Compound  Space group  Case  Functional  Remark  Minimum principal component of the elastic dipole tensor for q = 0 (positive = expansive) [eV]  P2 (q = 0), elastic dipole tensor eigenvalue with P1 ≤ P2 ≤ P3 (positive for expansion) [eV]  Maximum eigenvalue of the elastic dipole tensor Pij for q = 0 (positive = expansive) [eV]
HfO2  Pca21  Y on Hf's site next to Y on Hf's site, in its lowest form at each charge  hybrid DFT (HSE06)  not checked against measurements  18.1  28.1  30.9
wurtzite gallium nitride  -  substitutional beryllium on the gallium site next to interstitial hydrogen (Be_Ga–Hᵢ), in its lowest form at each charge  hybrid DFT (HSE06)  not checked against measurements  -5.8  -5.8  4.8